Relaxed structures from a DFT study of N on P's site at the In core of the 30° Shockley partial in InP (F-43m)

They can include metastable forms and reference structures, such as a clean host or a free molecule. Learned potentials proposed many of the starting structures, and made any amorphous part.

The defect in the dipole's cell (In288NP287), relaxed in r2SCAN:
576
Lattice="22.3452 -20.4671 0.9988 21.172 20.4671 -0.9253 0 0 16.707" pbc="T T T"
P 13.003 9.807 -0.405
In 27.554 7.208 -0.255
P 27.516 9.766 -0.256
In 15.435 10.639 -0.274
In 29.91 10.637 -0.341
P 15.466 13.2 -0.25
P 17.896 6.391 -0.226
P 25.145 6.369 -0.192
In 20.317 7.227 -0.191
P 20.287 9.782 -0.207
In 22.702 10.625 -0.202
P 22.701 13.182 -0.163
In 17.891 14.045 -0.173
In 25.108 14.03 -0.199
In 25.223 3.813 -0.124
P 17.962 16.603 -0.078
P 25.132 16.587 -0.116
In 20.386 17.468 -0.057
In 15.862 0.447 0.035
In 22.949 0.412 0.025
P 13.524 -0.477 0.141
In 27.984 -2.976 0.237
In 30.35 0.333 0.187
In 13.55 -3.034 0.294
P 30.528 -7.203 0.39
P 32.941 -3.644 0.397
In 11.178 -6.57 0.484
In 32.925 -6.245 0.507
P 11.228 -4.053 0.494
P 8.739 -7.287 0.62
In 6.348 -3.008 0.738
In 35.412 -2.909 0.843
P 6.394 -0.443 0.873
In 4.059 0.469 0.994
P 42.953 -0.44 1.101
In 40.556 0.423 1.168
P 4.408 3.005 1.246
P 35.5 -0.378 1.264
In 6.859 3.839 1.305
P 6.924 6.396 1.421
In 35.89 3.842 1.516
P 9.978 -0.637 1.632
P 35.954 6.403 1.557
In 9.361 7.218 1.617
P 11.893 2.926 1.719
P 33.492 3.026 1.685
In 31.146 7.282 1.702
P 31.132 9.828 1.731
In 11.792 10.699 1.662
In 14.303 3.834 1.846
P 14.243 6.392 1.764
P 28.764 6.378 1.829
P 16.655 9.791 1.825
In 26.316 10.617 1.842
In 28.836 3.819 1.878
P 21.526 6.375 1.906
In 16.671 7.233 1.853
In 23.939 7.219 1.897
P 23.906 9.776 1.885
In 19.077 10.634 1.881
P 19.093 13.192 1.919
P 26.308 13.175 1.876
In 21.508 14.043 1.935
P 19.185 2.977 1.956
P 26.433 2.962 1.962
In 21.599 3.82 1.973
P 21.567 16.602 2.027
In 23.978 17.466 1.999
P 24.174 -0.445 2.114
N 31.273 -0.421 2.061
In 12.246 0.414 2.144
In 19.352 0.428 2.136
In 26.573 0.404 2.08
In 21.937 -16.616 2.25
P 16.95 -0.424 2.187
P 19.531 -17.483 2.298
P 22.011 -14.056 2.336
In 24.427 -13.2 2.342
In 21.994 -6.395 2.34
P 21.926 -3.84 2.265
In 17.103 -2.978 2.3
In 24.34 -2.994 2.272
In 31.594 -2.616 2.325
In 17.185 -13.211 2.397
P 17.196 -10.652 2.426
P 24.458 -10.637 2.372
In 19.604 -9.801 2.376
In 26.88 -9.778 2.418
P 19.582 -7.243 2.359
P 26.887 -7.211 2.386
In 14.753 -6.405 2.447
P 14.709 -3.847 2.409
P 29.264 -3.754 2.35
In 33.278 0.53 2.357
In 29.313 -6.329 2.459
In 9.964 -3.103 2.477
P 31.729 -10.671 2.561
In 12.376 -9.824 2.566
P 12.358 -7.272 2.609
P 34.157 -7.188 2.594
In 7.535 -6.44 2.717
In 36.596 -6.383 2.823
P 7.561 -3.887 2.776
In 7.825 0.432 2.803
P 36.649 -3.826 2.916
In 39.095 -3.001 3.013
P 2.971 -0.44 3.101
P 39.318 -0.447 3.222
In 0.581 0.435 3.16
In 36.915 0.385 3.309
P 8.136 2.933 3.377
P 37.092 2.959 3.567
In 10.593 3.733 3.745
P 10.585 6.318 3.727
In 34.773 7.258 3.66
In 32.374 3.968 3.773
P 32.346 6.497 3.788
In 13.001 7.228 3.833
P 13.003 9.804 3.768
In 29.928 10.65 3.833
In 30.223 0.302 3.903
P 30.054 2.901 3.922
In 27.562 7.222 3.922
P 27.528 9.78 3.922
In 15.431 10.648 3.901
P 15.452 13.211 3.925
P 15.527 2.975 3.972
In 17.956 3.82 4.03
In 25.223 3.817 4.038
P 17.889 6.377 3.954
P 25.154 6.374 3.982
In 20.31 7.222 3.989
P 20.288 9.78 3.971
In 22.704 10.63 3.978
P 22.717 13.19 4.013
In 17.879 14.047 4.007
In 25.127 14.045 3.979
P 22.819 2.969 4.068
P 17.94 16.606 4.106
P 25.193 16.609 4.059
In 20.361 17.466 4.122
P 27.793 -0.45 4.165
P 20.587 -0.437 4.212
In 15.664 0.43 4.239
In 22.982 0.417 4.197
P 23.131 -17.473 4.336
In 25.551 -16.609 4.341
In 20.72 -2.989 4.348
In 18.312 -16.629 4.39
P 25.632 -14.051 4.434
In 20.794 -13.209 4.428
P 23.211 -7.241 4.435
In 18.378 -6.396 4.45
P 18.318 -3.84 4.381
P 25.563 -3.845 4.379
In 27.978 -2.989 4.419
P 13.224 -0.433 4.37
P 18.386 -14.066 4.472
In 28.056 -13.199 4.5
P 20.813 -10.649 4.462
P 28.097 -10.635 4.516
In 16 -9.804 4.525
In 23.228 -9.799 4.456
P 15.975 -7.251 4.518
In 25.632 -6.399 4.461
P 32.957 -3.64 4.471
In 13.477 -2.985 4.476
P 13.602 -10.664 4.62
In 30.522 -9.773 4.626
P 30.539 -7.196 4.564
In 32.943 -6.238 4.629
In 11.116 -6.363 4.671
P 11.06 -3.769 4.688
P 8.735 -7.262 4.797
In 6.435 -3 4.906
In 35.425 -2.952 5.007
P 6.738 -0.439 4.996
In 4.291 0.427 5.136
In 33.534 0.622 5.164
P 42.861 -0.44 5.283
In 40.463 0.429 5.355
P 4.446 2.983 5.411
P 35.804 -0.451 5.461
In 6.884 3.821 5.462
P 6.935 6.385 5.583
In 35.943 3.886 5.672
P 35.973 6.436 5.739
P 33.554 3.087 5.838
In 9.365 7.219 5.783
In 11.79 10.706 5.828
P 11.842 2.892 5.926
P 14.229 6.37 5.945
In 31.144 7.276 5.897
P 31.13 9.823 5.91
In 14.275 3.804 6.035
In 28.841 3.773 6.008
P 28.77 6.345 5.99
In 16.659 7.222 6.028
P 16.648 9.784 5.996
In 26.315 10.61 6.019
P 31.4 -0.412 6.139
P 19.194 2.976 6.131
P 26.43 2.96 6.128
In 21.609 3.819 6.149
P 21.53 6.374 6.082
In 23.943 7.214 6.071
P 23.905 9.771 6.062
In 19.073 10.628 6.055
P 19.093 13.188 6.089
P 26.302 13.167 6.06
In 21.509 14.043 6.106
P 21.572 16.603 6.19
In 23.983 17.475 6.156
P 16.973 -0.433 6.286
P 24.184 -0.444 6.295
In 19.37 0.426 6.275
In 26.587 0.411 6.253
In 21.916 -16.617 6.427
P 19.505 -17.481 6.471
P 21.998 -14.059 6.511
In 24.413 -13.2 6.519
P 24.446 -10.642 6.547
P 19.583 -7.237 6.543
In 21.996 -6.393 6.52
P 14.711 -3.857 6.535
P 21.928 -3.838 6.45
P 29.257 -3.817 6.526
In 17.103 -2.986 6.457
In 24.341 -2.994 6.454
In 17.203 -13.193 6.574
P 17.203 -10.638 6.611
In 19.611 -9.794 6.557
In 26.868 -9.797 6.597
P 26.865 -7.237 6.562
In 14.758 -6.414 6.605
In 29.287 -6.375 6.635
In 31.687 -2.917 6.555
In 12.106 0.407 6.566
P 31.729 -10.671 6.731
In 12.375 -9.833 6.701
P 12.361 -7.282 6.697
P 34.147 -7.181 6.753
In 7.529 -6.456 6.906
In 9.928 -3.102 6.917
In 36.587 -6.385 7.009
P 7.53 -3.907 6.997
P 36.634 -3.827 7.111
In 39.076 -2.989 7.199
P 2.997 -0.428 7.186
In 7.682 0.448 7.23
In 0.598 0.435 7.27
P 39.288 -0.436 7.452
In 36.894 0.462 7.591
P 8.091 2.968 7.579
P 9.934 -0.628 7.742
P 37.091 3.013 7.76
In 34.762 7.275 7.84
In 10.561 3.752 7.941
In 32.369 3.878 7.948
P 10.574 6.332 7.905
P 12.999 9.808 7.94
P 32.358 6.436 7.958
In 12.994 7.233 8.008
In 29.913 10.63 8.011
P 15.557 2.983 8.146
P 30.004 2.977 8.132
P 17.896 6.391 8.129
In 27.565 7.189 8.091
P 20.286 9.782 8.148
P 27.522 9.751 8.095
In 15.431 10.641 8.076
P 15.46 13.203 8.097
In 30.169 0.428 8.214
P 22.824 2.963 8.247
In 17.973 3.839 8.202
In 25.234 3.806 8.222
P 25.152 6.362 8.159
In 20.318 7.226 8.165
In 22.702 10.624 8.154
P 22.7 13.182 8.191
In 17.887 14.046 8.178
In 25.108 14.028 8.157
P 25.131 16.585 8.239
P 17.959 16.604 8.269
In 20.384 17.469 8.294
P 20.555 -0.43 8.395
P 27.778 -0.447 8.354
In 15.864 0.448 8.393
In 22.968 0.41 8.376
P 23.135 -17.476 8.498
In 25.557 -16.616 8.498
In 20.706 -2.983 8.526
P 13.526 -0.477 8.496
In 18.324 -16.619 8.578
P 25.631 -14.058 8.599
In 20.798 -13.207 8.609
P 20.818 -10.648 8.64
In 23.231 -9.799 8.635
P 23.214 -7.242 8.613
In 18.365 -6.388 8.628
In 25.632 -6.398 8.638
P 18.298 -3.83 8.56
P 25.576 -3.843 8.553
In 13.55 -3.034 8.648
In 27.997 -2.99 8.587
P 18.391 -14.059 8.652
In 28.06 -13.221 8.667
P 28.091 -10.656 8.691
In 15.986 -9.796 8.704
P 15.957 -7.238 8.7
P 30.527 -7.225 8.743
P 32.971 -3.735 8.716
P 13.576 -10.634 8.799
In 30.517 -9.797 8.804
In 11.178 -6.572 8.837
In 32.946 -6.313 8.833
P 11.228 -4.054 8.848
P 8.74 -7.293 8.973
In 6.347 -3.009 9.092
In 35.413 -2.922 9.197
P 6.392 -0.444 9.225
In 4.055 0.467 9.346
P 42.953 -0.439 9.449
In 40.557 0.425 9.511
P 35.608 -0.39 9.63
P 4.405 3.002 9.599
In 6.857 3.835 9.658
P 6.921 6.391 9.775
In 35.923 3.886 9.876
P 35.969 6.437 9.913
P 9.977 -0.637 9.987
P 33.522 3.117 10.049
In 9.359 7.212 9.97
In 11.793 10.683 10.017
P 11.892 2.927 10.072
P 14.239 6.397 10.118
In 31.154 7.273 10.054
P 31.135 9.821 10.083
In 14.301 3.838 10.199
P 28.772 6.368 10.185
In 16.668 7.235 10.206
P 16.65 9.794 10.177
P 23.91 9.77 10.238
In 19.073 10.635 10.233
In 26.322 10.605 10.194
P 26.31 13.166 10.229
P 19.193 2.977 10.31
P 26.438 2.96 10.32
In 21.61 3.816 10.328
In 28.839 3.807 10.252
P 21.532 6.372 10.259
In 23.948 7.212 10.251
P 19.088 13.194 10.271
In 21.505 14.043 10.288
P 31.248 -0.447 10.37
In 26.594 0.408 10.447
P 21.563 16.602 10.38
In 23.975 17.466 10.352
P 16.96 -0.421 10.541
P 24.19 -0.444 10.475
In 12.245 0.415 10.497
In 19.368 0.428 10.493
P 19.525 -17.482 10.648
In 21.932 -16.621 10.601
P 21.931 -3.837 10.618
In 24.346 -2.996 10.626
P 22.005 -14.062 10.688
In 24.42 -13.212 10.694
P 24.444 -10.652 10.725
In 19.61 -9.794 10.73
P 19.584 -7.237 10.712
P 26.855 -7.249 10.739
In 21.996 -6.392 10.693
P 29.231 -3.841 10.71
In 17.106 -2.976 10.654
In 31.647 -2.945 10.74
In 33.501 0.653 10.712
In 17.2 -13.194 10.751
P 17.202 -10.638 10.78
In 26.865 -9.807 10.771
In 14.755 -6.404 10.801
In 29.277 -6.396 10.812
P 14.711 -3.845 10.762
In 9.964 -3.105 10.83
P 31.726 -10.68 10.915
In 12.377 -9.824 10.92
P 12.36 -7.272 10.962
P 34.158 -7.21 10.953
In 7.535 -6.444 11.07
P 7.561 -3.89 11.129
In 36.595 -6.395 11.177
In 7.823 0.431 11.156
P 36.656 -3.837 11.267
In 39.103 -3.007 11.368
P 2.968 -0.44 11.454
In 0.577 0.434 11.514
P 39.368 -0.459 11.586
In 36.979 0.377 11.694
P 8.135 2.932 11.731
P 37.098 2.96 11.926
In 34.777 7.267 12.021
In 10.592 3.733 12.1
P 10.583 6.318 12.083
P 12.998 9.807 12.135
In 32.388 3.983 12.168
P 32.349 6.511 12.152
In 12.998 7.231 12.191
In 29.93 10.646 12.185
P 15.527 2.977 12.324
P 30.047 2.961 12.338
P 17.889 6.378 12.305
P 25.161 6.368 12.34
In 20.311 7.221 12.34
In 27.572 7.208 12.285
P 20.288 9.78 12.321
P 27.533 9.77 12.277
In 15.429 10.644 12.257
In 22.704 10.628 12.328
P 15.449 13.207 12.283
In 25.127 14.043 12.329
P 22.829 2.967 12.427
In 17.958 3.82 12.381
In 25.236 3.812 12.406
P 22.716 13.189 12.364
In 17.877 14.044 12.364
P 25.192 16.608 12.411
In 30.151 0.39 12.55
P 17.939 16.602 12.465
In 20.361 17.464 12.479
P 27.758 -0.454 12.578
P 20.606 -0.433 12.572
In 15.666 0.431 12.59
In 23.009 0.416 12.565
P 23.127 -17.475 12.689
In 18.316 -16.629 12.748
In 25.548 -16.613 12.695
P 18.322 -3.837 12.735
P 25.567 -3.846 12.733
In 20.725 -2.986 12.702
P 13.225 -0.432 12.723
P 18.39 -14.065 12.827
P 25.628 -14.056 12.788
In 20.797 -13.21 12.783
P 20.813 -10.649 12.817
In 23.227 -9.8 12.811
P 23.208 -7.243 12.79
In 18.381 -6.392 12.804
In 25.628 -6.401 12.816
In 13.477 -2.984 12.829
In 27.989 -2.999 12.778
In 28.052 -13.207 12.855
P 28.091 -10.645 12.871
In 16.004 -9.798 12.881
P 15.978 -7.246 12.873
P 30.531 -7.218 12.921
P 32.987 -3.722 12.886
P 13.605 -10.656 12.976
In 30.517 -9.79 12.983
In 11.116 -6.363 13.024
In 32.949 -6.303 13.013
P 11.06 -3.769 13.041
P 8.736 -7.265 13.149
In 6.434 -3.001 13.259
P 6.736 -0.44 13.35
In 35.454 -2.969 13.368
In 4.289 0.427 13.489
In 33.593 0.642 13.519
P 42.872 -0.442 13.646
In 40.478 0.427 13.729
P 35.848 -0.475 13.827
P 4.445 2.983 13.765
In 6.883 3.821 13.817
P 6.934 6.385 13.939
In 35.953 3.891 14.035
P 35.981 6.441 14.096
In 9.364 7.218 14.141
P 33.568 3.103 14.228
In 11.787 10.709 14.203
P 11.842 2.892 14.28
P 14.229 6.369 14.3
In 31.141 7.285 14.26
P 31.13 9.83 14.268
In 14.274 3.804 14.387
In 28.846 3.778 14.434
P 21.529 6.375 14.433
P 28.771 6.35 14.373
In 16.659 7.222 14.381
In 23.943 7.215 14.423
P 16.649 9.783 14.351
P 23.906 9.772 14.413
In 19.073 10.627 14.408
In 26.315 10.612 14.369
P 19.094 13.186 14.443
P 26.302 13.168 14.41
P 19.194 2.977 14.482
P 26.435 2.96 14.505
In 21.608 3.82 14.501
In 21.51 14.042 14.458
P 21.573 16.601 14.545
In 23.984 17.474 14.509
P 16.972 -0.433 14.636
In 19.369 0.427 14.624
P 24.204 -0.438 14.68
P 31.498 -0.36 14.671
In 26.616 0.412 14.679
P 19.508 -17.481 14.83
In 21.919 -16.617 14.783
P 21.929 -3.835 14.804
In 17.103 -2.986 14.81
In 24.342 -2.99 14.805
P 22 -14.058 14.867
In 17.209 -13.19 14.928
In 24.414 -13.199 14.873
P 24.447 -10.641 14.902
In 19.614 -9.791 14.912
P 19.585 -7.234 14.898
P 26.867 -7.233 14.915
In 21.998 -6.391 14.876
P 14.711 -3.856 14.889
P 29.263 -3.807 14.888
In 31.691 -2.892 14.912
In 12.105 0.407 14.918
P 17.206 -10.635 14.966
In 26.869 -9.793 14.95
In 14.759 -6.412 14.959
In 29.288 -6.366 14.985
P 31.728 -10.671 15.093
In 12.376 -9.83 15.057
P 12.361 -7.28 15.052
P 34.141 -7.175 15.153
In 7.529 -6.455 15.258
P 7.529 -3.907 15.35
In 9.928 -3.102 15.27
In 36.589 -6.394 15.372
P 36.639 -3.839 15.48
P 3.001 -0.429 15.543
In 39.08 -2.991 15.561
In 0.604 0.435 15.632
In 7.682 0.448 15.583
P 39.287 -0.439 15.821
P 8.091 2.969 15.933
In 36.884 0.443 15.968
P 9.934 -0.627 16.095
P 37.095 2.997 16.119
In 34.761 7.272 16.196
In 10.561 3.752 16.296
In 32.359 3.891 16.323
P 10.576 6.332 16.261
P 32.354 6.445 16.32
In 12.996 7.232 16.365
P 30.032 2.902 16.534
P 15.556 2.981 16.497
P 22.814 2.966 16.602
In 17.971 3.839 16.553
P 20.542 -0.431 16.749
P 27.882 -0.43 16.766
P 23.139 -17.475 16.855
In 18.324 -16.623 16.938
In 25.561 -16.612 16.853
P 18.295 -3.832 16.914
P 25.572 -3.837 16.906
In 20.703 -2.984 16.879
P 18.391 -14.063 17.008
P 25.635 -14.053 16.953
In 20.798 -13.207 16.965
In 28.062 -13.212 17.022
P 20.82 -10.648 16.995
P 28.096 -10.644 17.046
In 23.233 -9.796 16.991
P 23.22 -7.239 16.968
In 18.364 -6.39 16.982
In 25.639 -6.392 16.994
In 15.985 -9.798 17.058
P 15.956 -7.24 17.054
P 13.575 -10.636 17.154
In 30.519 -9.781 17.161
